Calculated properties

[r2SCAN] In2CrAlO6 (R3): atomic volume = 10.6 Å3/atom
[PBEsol] In3Sn (I4/mmm), Sb substituting for Sn, 1 in 8 (remark: doubtful): density of states within about 0.4 eV of the Fermi energy = 0.411 states/eV per atom
[MACE-MPA-0 (machine-learned potential)] MnGaAl (P42/mmc), neutral H interstitial, 24-atom cell, from the pure elements: formation energy = 0.10 eV
[r²SCAN+D3(BJ)] MgBrAt (C2/m), Na substituting for Mg, 1 in 12: unit-cell parameter a = 15.00 angstrom, lattice parameter b = 4.025 angstrom, unit cell dimension c = 7.069 angstrom, average bond length at the dopant site (6 nearest neighbors) = 3.010 angstrom, ΔV_atom/V_atom = 0.767 %
[HSE12s] Zr2Al3 (P4/m), (110) surface, 9.4 Å film: work function = 3.61 eV
[PET-OMAD-S (machine-learned potential)] tetragonal ordered Ta0.625Nb0.375 (P4/mmm): incompressibility = 164 GPa
[optPBE-vdW] hexagonal Hf2Co3Ge(10-10) (P6_3/mmc), 4.3 Å film (remark: doubtful: it includes the strain energy of another functional's geometry): surface formation energy = 2.41 J m-2
[PET-OMat-S (machine-learned potential)] tetragonal CaPdAuGa2(100) (P4/nmm), 8.4 Å film: surface formation energy = 0.78 J m-2
[PBEsol] orthorhombic ordered InP0.875As0.125 (Pmmm): density of states within about 0.4 eV of the Fermi energy = 0.477 states/eV per atom
[r²SCAN-L] orthorhombic Y3AlSe2 (Immm): formation energy from the elements = -1.43 eV per atom
[MACE-MPA-0 (machine-learned potential)] monoclinic ordered Zn0.75Hg0.25Se (Cm): atomic volume = 25.4 Å3/atom
[PBEsol] Ag3AsO4 (R3c): absorption edge at α = 10 μm⁻¹ = 2.223 eV, optical reflectance for 589 nm light = 19.11 %, real part of the complex refractive index at 589 nm = 2.479, extinction coefficient at 589 nm = 0.395, real part of the complex refractive index at 193 nm = 1.799, extinction coefficient at 193 nm = 1.237